otherwise H-covered Si(110), reaction SiHCl3(g) → SiHCl2* + Cl* (dissociative adsorption) at two top atoms that surface each other across a trough (bare Si and bare Si), 1.25 nm² cell | transition-state theory on rev-vdW-DF2//r²SCAN+rVV10 (remark: r2SCAN+rVV10 missed its lab check on barriers) | log₁₀ of the rate of crossing the barrier from the gas, per free site, in s⁻¹, at p = 1 Torr and T = 400 °C: 2.0 | log₁₀ of the rate of crossing the barrier from the gas, per free site, in s⁻¹, at p = 1 Torr and T = 600 °C: 1.9 | log₁₀ of the rate of crossing the barrier from the gas, per free site, in s⁻¹, at p = 1 Torr and T = 800 °C: 1.9 | log₁₀ of the rate of crossing the barrier from the gas, per free site, in s⁻¹, at p = 1 Torr and T = 1000 °C: 1.9 | log10(k/s⁻¹) from the adsorbed state at 400 °C: 11.0 | log10(k/s⁻¹) from the adsorbed state at 600 °C: 11.2
(0001) surface of β-Si₃N₄ covered by 6.0 NH₂ and 6.0 NH per nm², reaction N-H* + SiH3(NSi2H6) → N-SiH2(NSi2H6)* + H2 (first ligand exchange), 1.50 nm² surface cell | r²SCAN+rVV10 (remark: not checked against measurements; includes a rearrangement after desorption) | E_des of the gaseous product: -0.09 eV
amorphous InGaZnO4, reaction Zn-O + H2O → Zn-OH + H-O of one molecule with one Zn-O bond, at one 1.99 Å bond picked for a low product, with the attacked Zn bonded to 4 O, and the leaving O to 1 Ga, 1 Zn and 1 In at angles of 100° and 116° to the bond | r²SCAN on r²SCAN+rVV10 geometries (remark: the same calculation in r2SCAN+rVV10 missed its lab check on reaction energies; a learned potential made the glass; other bonds change too; the search is unsure in glasses with a metal; the molecule falls apart with no barrier; includes a lasting rearrangement of the glass) | reaction energy relative to the gas-phase molecule and the pristine glass (negative = exothermic): -0.38 eV
aqueous-phase [BiF₂(OH)(H₂O)₂], distorted square pyramidal, S = 0 | B3LYP-D4/C-PCM with no outer waters | shortest Bi–F bond length: 2.150 Å | greatest distance from Bi to a bonded F atom: 2.160 Å | d(Bi–OH): 2.132 Å | min. Bi–water bond length: 2.651 Å | longest Bi–water bond distance: 2.684 Å